Calculated properties

At the vdW-DF-C09 level, a thin (101̄0)-oriented layer of CaMgAu₂ (thickness ≈ 9 Å, indices referred to the ordered cell, Zn substituted for the outermost Au) shows a work function of 2.63 eV.
According to HSE06, the (112̄0) surface plane of ζ-V₄C₃ (film thickness 4.3 Å) has a work function of 3.91 eV.
According to vdW-DF3-opt1, the (010) surface plane of ScZrCoSi₂ (space group C2/m, #12) (film thickness 7.7 Å) has a work function of 4.30 eV.
According to HSE12, the (112̄0) surface plane of Fe₃Ga₂ (space group R3̄m, #166) (film thickness 4.0 Å) (remark: doubtful: the cells may be in different spin or electronic states, so their differences needn't come from the stated change) has a work function of 4.40 eV.